Simulation summary

Crystal & Case & Functional & Remark & Interaction energy ΔE_int at 0.8 Å [eV] & Interaction energy ΔE_int at 0.9 Å [eV] \\
\hline
Zn + Pt system (two neutral atoms in free space) & lowest-energy electronic solution found, vs. two non-interacting atoms & scalar-relativistic PBE0 & not checked against measurements & 466.5 & 282.3 \\